When Na4Zn3V3O12Cl (P-43n) (wavelength: 1064) is calculated with crystal optics for second-harmonic generation (r2SCAN's bands, shifted to HSE06's gap), the birefringence at 1064 nm is 0.000.

When Zn3BeAl8O16 (P6_3mc) (wavelength: 1064) is calculated with crystal optics for second-harmonic generation (r2SCAN's bands, shifted to HSE06's gap), the birefringence at 1064 nm is 0.006.